DFT results

Crystal; System; Functional; Remark; Log10 of the reaction probability per collision from the gas (300 °C, if the layer doesn't block it)
reaction Rh(C2H4)2(Cp)* → Rh(C2H4)2* + (Cp)* on Rh(211) precovered with 7.3 CO per nm²; in-plane cell area 1.78 nm²; harmonic transition-state theory on r²SCAN+rVV10//rev-vdW-DF2; "the same calculation in rev-vdW-DF2 missed its lab check on clean surfaces' barriers; only an estimate, as no saddle converged; the slab's lower magnetic state isn't used; may be too fast, as any rise to the separated fragments isn't counted"; 0.0